According to HSE06 hybrid DFT, tetragonal CCaLa2Sn [P4/mmm, #123] has a computed band gap with spin-orbit coupling of 0.00 eV. At the r2SCAN meta-GGA level, rhombohedral Mo3Ta2 [R-3m, #166] shows a computed band gap with spin-orbit coupling of 0.00 eV. According to r²SCAN+rVV10, orthorhombic Ba2GaMnTe5 [Cmc21, #36] has a computed band gap with spin-orbit coupling of 0.00 eV. At the r2SCAN meta-GGA level, tetragonal Mo5TaW2 [I4/mmm, #139] shows a computed band gap with spin-orbit coupling of 0.00 eV. According to r2SCAN meta-GGA, orthorhombic Ir2TaZr [Pmma, #51] has a computed band gap with spin-orbit coupling of 0.00 eV. According to r²SCAN+rVV10, monoclinic Bi5In7 [Cm, #8] has a computed band gap with spin-orbit coupling of 0.00 eV. According to r2SCAN meta-GGA, NbVNiIr [Pmmm] has a computed band gap with spin-orbit coupling of 0.00 eV. At the HSE06 hybrid DFT level, tetragonal Bi2SnZn [I-42d, #122] shows a computed band gap with spin-orbit coupling of 0.00 eV. According to r2SCAN meta-GGA, tetragonal Pt12Si5 [I4/m, #87] has a computed band gap with spin-orbit coupling of 0.00 eV. According to HSE06 hybrid DFT, orthorhombic Ba2GaSe5Te [Cmc21, #36] has a computed band gap with spin-orbit coupling of 0.00 eV. According to r2SCAN meta-GGA, Mg7Bi [Fm-3m] has a computed band gap with spin-orbit coupling of 0.00 eV. At the HSE06 hybrid DFT level, orthorhombic BiPdSb [Pmn21, #31] shows a computed band gap with spin-orbit coupling of 0.00 eV.